1. bare Cu(111), reaction Ru(C6H6)(chd) → C12H13Ru* + H* (by C-H scission; Ru(C6H6)(chd) = (benzene)(1,3-cyclohexadiene)ruthenium) at a full inhibitor layer of aniline (bound by aniline → C6H6N* + ½ H2; 5.4 per nm²), less one molecule per cell,, 1.48 nm² cell: r2SCAN+rVV10 (remark: an unconfirmed saddle) QTAIM charge of the reacting Cu atom at the transition state 0.33 e, QTAIM charge of the reacting C atom at the transition state -0.23 e, QTAIM charge of the reacting H atom at the transition state -0.08 e